Computed values

* InZn5Rh6 [Immm]: r2SCAN mean interband ε2 from 800 to 2500 nm 14
* Zn11RhHf [C2/m]: r2SCAN wavelength (dip in reflectance) 490 nm, reflectance (dip in reflectance) 51 %
* YInP2O8 [I-4m2]: r2SCAN shifted to the HSE06 gap refractive index at long wavelengths 1.75, electronic permittivity 3.06, refractive index at 589 nm 1.77, birefringence at long wavelengths 0.066, birefringence at 589 nm 0.067, Abbe number 64
* Ir4Rh4Fe [I4/mmm]: r2SCAN net magnetic moment 0.2 μB per atom
* YRh2Si [Cmcm]: r2SCAN reflectance (450 nm) 55 %, reflectance (550 nm) 56 %, reflectance (633 nm) 60 %, reflectance (650 nm) 60 %
* MgSc4C2S [P-6m2]: r2SCAN net magnetic moment 0.1 μB per atom
* Sr3SiO5 (strontium oxyorthosilicate) [P4/ncc]: r2SCAN bulk modulus 63 GPa
* InMgBa2 [Cmcm]: r2SCAN electrons per atom (filled shells, Ba 5p) 6.0, band centre from the Fermi level (filled shells, Ba 5p) -14.43 eV, electrons per atom (filled shells, In 5s) 1.7, band centre from the Fermi level (filled shells, In 5s) -5.20 eV, electrons per atom (filled shells, In 5p) 3.6, band centre from the Fermi level (filled shells, In 5p) -1.18 eV
* Co2BaAsP [I4mm]: r2SCAN quadrupole coupling size (Co) 17.4 MHz, highest NQR line (Co) 3.63 MHz, field gradient Vzz (As) -0.21 ×10²¹ V/m², field gradient's asymmetry (As) 0.00, quadrupole coupling size (As) 1.61 MHz, highest NQR line (As) 0.803 MHz
* La2Pt3Zn5 [Ibam]: r2SCAN width of hyperbolic range 0.00 eV, mean interband ε2 from 800 to 2500 nm 49
* Pt4Ca2GeAs3 [P-4m2]: r2SCAN computed band gap 0.0 eV
* YScIr2Ge4 [Immm]: r2SCAN electrons per atom (filled shells, Y 4d) 2.0, band centre from the Fermi level (filled shells, Y 4d) -2.63 eV, electrons per atom (filled shells, Sc 3d) 1.9, band centre from the Fermi level (filled shells, Sc 3d) -2.31 eV, electrons per atom (filled shells, Ir 5d) 8.1, band centre from the Fermi level (filled shells, Ir 5d) -3.31 eV
* Pr3Tl [Pm-3m]: r2SCAN field gradient Vzz (Tl) 0.00 ×10²¹ V/m²
* V2AmCaO8 [I-4m2]: r2SCAN electrons per atom (filled shells, Am 6d) 1.3, band centre from the valence band top (filled shells, Am 6d) -3.32 eV, electrons per atom (filled shells, Am 5f) 5.7, band centre from the valence band top (filled shells, Am 5f) -1.36 eV, electrons per atom (filled shells, V 3d) 2.9, band centre from the valence band top (filled shells, V 3d) -3.40 eV
* NpHBr6 [C2/m]: HSE06 computed least direct gap 1.71 eV
* VRb2TeSe2 [C2/m]: r2SCAN+rVV10 largest spin moment within a sphere 0.50 μB
* Ru2NbHf [P4/mmm]: r2SCAN interband ε2 (3 eV) 26, interband ε2 (5 eV) 15
* olivine-type SnCa2S4, 119Sn Mössbauer spectroscopy: r2SCAN+rVV10 isomer shift against CaSnO3 or SnO2 (Sn) 1.25 mm/s, quadrupole splitting (Sn) 0.34 mm/s, field gradient Vzz (Sn) -3.92 ×10²¹ V/m², field gradient's asymmetry (Sn) 0.44
* Sc6Si5 [Ibam]: r2SCAN unscreened plasma energy of free electrons 1.61 eV, least unscreened plasma energy over polarisations 1.21 eV, lowest plasmon 15.79 eV, sunlight absorbed by an opaque piece 48 %, daylight through a 10 nm film 24 %, width of hyperbolic range 0.00 eV
* SnMnSr2O6 [P4/mmm]: r2SCAN+U bulk over shear modulus 1.57, longitudinal sound speed 7.29 km/s, transverse sound speed 4.28 km/s, mean sound speed 4.74 km/s, Debye temperature 613 K, minimum lattice thermal conductivity 1.7 W/(m K)
* AlAg4Mg2Ba [R-3m]: r2SCAN resistivity times mean free path along worst axis 21.1 ×10⁻¹⁶ Ω m²
* SrV4O10 [Cm]: HSE06 sizes of the largest moments within atomic spheres (V) 0.67 μB, sizes of the largest moments within atomic spheres (O) 0.15 μB
* GaPt5Sb [P4/mmm]: HSE06 computed band gap 0.0 eV
* ZnSc2Si2 [C2/m]: r2SCAN nearest neighbours (Si–Si) 2.40 Å, nearest neighbours (Zn–Si) 2.43 Å, nearest neighbours (Sc–Si) 2.75 Å